LaPd4In2 (I4/mmm, no. 139) / DFT-r2SCAN / plasma energy: 5.2 eV / root mean square Fermi speed: 0.68 ×10⁶ m/s / states of both spins at Fermi level: 0.44 per eV per atom / electron phonon coupling lambda: 0.38 / transport electron phonon coupling: 0.39 / phonon energy below which half of the transport coupling lies: 9.4 meV
C2H4K2N8O2 (P21/c, no. 14) / r²SCAN+rVV10 / vibrational free energy (50 K): 157 meV/atom / vibrational free energy (100 K): 155 meV/atom / vibrational free energy (200 K): 146 meV/atom / vibrational free energy (298 K): 133 meV/atom / vibrational free energy (600 K): 65 meV/atom / vibrational free energy (1000 K): -67 meV/atom
Ag3Sn2Si3P6 (I-43m, no. 217), Si 2p3/2 photoelectron line / DFT-HSE06 / binding energy from the valence band top: 100.95 eV
A-type Y2O3, hole carriers / r²SCAN + SOC / Seebeck coefficient at 300 K (doping 1e+18 per cm³): 523 μV/K / Seebeck coefficient at 300 K (doping 1e+19 per cm³): 328 μV/K / Seebeck coefficient at 300 K (doping 1e+20 per cm³): 162 μV/K / Seebeck coefficient at 300 K (doping 1e+21 per cm³): 95 μV/K
CaAg2ZnF8 (P-1) / r²SCAN and HSE06 / strongest infrared line: 373 cm-1 / strongest infrared line's intensity: 866 km/mol / total infrared intensity: 3086 km/mol / highest polar longitudinal frequency: 553 cm-1
Sn2SeS3 (Pm, no. 6) / r²SCAN+rVV10 and r²SCAN (remark: signs depend on the cell's orientation) / piezoelectric strain coefficient (d11): 1.5 pC/N / piezoelectric strain coefficient (d12): -0.1 pC/N / piezoelectric strain coefficient (d13): -0.1 pC/N / piezoelectric strain coefficient (d15): 0.3 pC/N / piezoelectric strain coefficient (d24): 1.5 pC/N / piezoelectric strain coefficient (d26): 3.6 pC/N
In4Te3 (Pnnm, no. 58) / r²SCAN + SOC (remark: The undoped crystal's own electrons and holes change the coefficient by 10 μV/K or more up to 10¹⁸ per cm³ at 600 K and up to 10¹⁹ at 900 K, and the second set's often at heavier doping and lower temperature too. Those values, of which some even have their sign reversed, hang on the gap, and on giving electrons and holes the same relaxation time. r2SCAN usually makes a gap too narrow. HSE06 gives these bands a gap of 0.44 eV) / undoped conductivity over relaxation time (a, 300 K): 0.0020 ×10¹⁸ per Ω m s / undoped conductivity over relaxation time (a, 600 K): 0.12 ×10¹⁸ per Ω m s / undoped conductivity over relaxation time (a, 900 K): 0.71 ×10¹⁸ per Ω m s / undoped conductivity over relaxation time (b, 300 K): 0.0040 ×10¹⁸ per Ω m s / undoped conductivity over relaxation time (b, 600 K): 0.20 ×10¹⁸ per Ω m s / undoped conductivity over relaxation time (b, 900 K): 0.96 ×10¹⁸ per Ω m s
GeSe (R-3m, no. 166) / HSE06 + SOC / undoped Seebeck coefficient (300 K): -190 μV/K / undoped Seebeck coefficient (600 K): -117 μV/K / undoped Seebeck coefficient (900 K): -92 μV/K
Hg2Sb2O7 (Fd-3m) / DFT-HSE06 / electronic permittivity: 4.54 / refractive index: 2.13 / birefringence: 0.000 / reflectance below the gap: 0.130 / electronic polarisability: 18.1 Å³ per formula unit
Ca2ZnAsP (Cmc21, no. 36) / DFT-r2SCAN / highest polar longitudinal frequency: 331 cm-1
Ba2Ca2BiAsO (I4mm, no. 107), temp. 600 K / r²SCAN+rVV10 / lattice thermal conductivity within one 100 nm grain (a): 1.3 W/(m K) / lattice thermal conductivity within one 100 nm grain (b): 1.3 W/(m K) / lattice thermal conductivity within one 100 nm grain (c): 0.46 W/(m K)
BaAlSi5O2N7 (P1, no. 1) / DFT-r2SCAN / isochoric specific heat at 298 K: 0.536 J/(g K)
Cu3PSe4 (Pmn21) / DFT-r2SCAN / electron Frohlich coupling: 0.052 / electron polaron binding: 1.3 meV / electron polaron mass: 0.087 m_e / hole Frohlich coupling: 0.118 / hole polaron binding: 3.1 meV / mean longitudinal polar phonon: 25 meV
BaGa2Se4 (Cccm, no. 66) / DFT-r2SCAN / band edge's slope at 300 K (conduction edge at a fixed lattice): -0.17 meV/K / band edge's zero point shift (conduction edge at a fixed lattice): -40 meV / band edge's shift at 300 K (conduction edge at a fixed lattice): -74 meV
Sm4N2S3 (C2/m) / DFT-r2SCAN / rms displacement at 298 K (S, a): 0.085 Å / rms displacement at 298 K (S, b): 0.077 Å / rms displacement at 298 K (S, c): 0.086 Å
TiPdGe (Pnma) / r²SCAN + SOC (remark: The undoped crystal's own electrons and holes change the coefficient by 10 μV/K or more up to 10²⁰ per cm³ at 300 K, up to 10²¹ at 600 K and up to 10²¹ at 900 K, and the second set's often at heavier doping and lower temperature too. Those values hang on the overlap, and on giving electrons and holes the same relaxation time. HSE06 gives these bands no gap) / undoped conductivity over relaxation time (a, 300 K): 10 ×10¹⁸ per Ω m s / undoped conductivity over relaxation time (a, 600 K): 17 ×10¹⁸ per Ω m s / undoped conductivity over relaxation time (a, 900 K): 24 ×10¹⁸ per Ω m s / undoped conductivity over relaxation time (b, 300 K): 16 ×10¹⁸ per Ω m s / undoped conductivity over relaxation time (b, 600 K): 25 ×10¹⁸ per Ω m s / undoped conductivity over relaxation time (b, 900 K): 35 ×10¹⁸ per Ω m s
Zn4(P2S6)3 (C2/m, no. 12) / r²SCAN and r²SCAN+rVV10 / electronic permittivity: 4.85 / ionic permittivity: 1.62 / refractive index: 2.20 / birefringence: 0.255 / reflectance below the gap: 0.141 / electronic polarisability: 84.1 Å³ per formula unit
MgPt3O6 (Cmmm) / DFT-r2SCAN / strongest infrared line: 631 cm-1 / strongest infrared line's intensity: 1661 km/mol / total infrared intensity: 4241 km/mol / highest polar longitudinal frequency: 737 cm-1
Sr2CdWO6 (P21/c, no. 14), electron carriers / HSE06 + SOC / highest power factor over relaxation time (300 K): 11 ×10¹⁰ W/(m K² s) / highest power factor over relaxation time (600 K): 14 ×10¹⁰ W/(m K² s) / highest power factor over relaxation time (900 K): 13 ×10¹⁰ W/(m K² s)
Ag2Ga2TeSe3 (C2, no. 5) / HSE06 + SOC / undoped carriers of each sign (900 K): 5.9e+15 per cm³
BaMg2Ti2O7 (Imm2, no. 44), hole carriers / r²SCAN + SOC / Seebeck coefficient at 600 K (doping 1e+18 per cm³): 727 μV/K / Seebeck coefficient at 600 K (doping 1e+19 per cm³): 528 μV/K / Seebeck coefficient at 600 K (doping 1e+20 per cm³): 330 μV/K / Seebeck coefficient at 600 K (doping 1e+21 per cm³): 138 μV/K
V2O3(SeO4)2 (C2/c, no. 15), temp. 300 K / DFT-r2SCAN / frequency below which heat is carried in 100 nm grains (50%): 57 cm-1 / frequency below which heat is carried in 100 nm grains (90%): 228 cm-1
Ca2ZnBiAs (P21/m, no. 11), temp. 300 K / r²SCAN+rVV10 / frequency below which heat is carried in 100 nm grains (50%): 40 cm-1 / frequency below which heat is carried in 100 nm grains (90%): 112 cm-1
La2ScSbO7 (Imma, no. 74), electron carriers / HSE06 + SOC / Seebeck coefficient at 300 K (doping 1e+18 per cm³): -416 μV/K / Seebeck coefficient at 300 K (doping 1e+19 per cm³): -225 μV/K / Seebeck coefficient at 300 K (doping 1e+20 per cm³): -76 μV/K
Cu2HgGeTeS3 (Cm, no. 8), temp. 300 K / DFT-r2SCAN / lattice thermal conductivity (a): 1.3 W/(m K) / lattice thermal conductivity (b): 1.3 W/(m K) / lattice thermal conductivity (c): 1.1 W/(m K)
Ba2MgO3 (C2/c, no. 15), electron carriers / r²SCAN + SOC / Seebeck coefficient at 900 K (doping 1e+18 per cm³): -731 μV/K / Seebeck coefficient at 900 K (doping 1e+19 per cm³): -533 μV/K / Seebeck coefficient at 900 K (doping 1e+20 per cm³): -335 μV/K / Seebeck coefficient at 900 K (doping 1e+21 per cm³): -145 μV/K
Sr7H12Cl2 (P-6, no. 174), temp. 300 K / DFT-r2SCAN / lattice thermal conductivity: 5.5 W/(m K) / isotopically pure lattice thermal conductivity: 5.6 W/(m K) / lattice thermal conductivity in 100 nm grains: 3.8 W/(m K) / lattice thermal diffusivity: 3.5 mm²/s / isochoric heat capacity: 1.54 MJ/(m³ K) / heat capacity weighted anharmonic linewidth percent of frequency: 2.5
Cd2TeSe (R3m, no. 160) / r²SCAN+rVV10 / highest phonon frequency: 196 cm-1 / highest longitudinal phonon frequency at gamma: 196 cm-1 / mean phonon frequency: 111 cm-1 / Debye temperature of the mean phonon frequency: 213 K / widest phonon gap: 8 cm-1 / zero point energy: 20.6 meV/atom [lab value: CdSe0.5Te0.5 (alloy, wurtzite, P63mc): zone-centre LO phonon 194 cm⁻¹ (single crystal, 300 K, CdSe-like mode, average of A1 and E1, far-infrared reflectivity)]
Nb4AlC3 (P63/mmc, no. 194) / DFT-r2SCAN / highest mode slope: 3.2 cm-1/GPa / highest mode Gruneisen parameter: 1.07 / least Gruneisen parameter of modes from 50 cm-1: 0.9 / bulk modulus: 225 GPa
BiRhSe (P213), at 300 K / DFT-r2SCAN / cubic forces at classical thermal displacements percent of harmonic: 15 / four phonon percent of heat carrying phonons scattering: 3 / tunnelling percent of conductivity: 1
CaCu2GeS4 (I-42m, no. 121) / DFT-r2SCAN / electronic permittivity: 6.71 / ionic permittivity: 3.17 / refractive index: 2.59 / birefringence: 0.051 / reflectance below the gap: 0.196 / electronic polarisability: 25.6 Å³ per formula unit
γ-MnP4 / r²SCAN + SOC (remark: The undoped crystal's own electrons and holes change the coefficient by 10 μV/K or more up to 10¹⁸ per cm³ at 600 K and up to 10¹⁹ at 900 K, and the second set's often at heavier doping and lower temperature too. Those values hang on the gap, and on giving electrons and holes the same relaxation time. r2SCAN usually makes a gap too narrow. HSE06 gives these bands a gap of 1.70 eV) / undoped conductivity over relaxation time (600 K): 0.0077 ×10¹⁸ per Ω m s / undoped conductivity over relaxation time (900 K): 0.13 ×10¹⁸ per Ω m s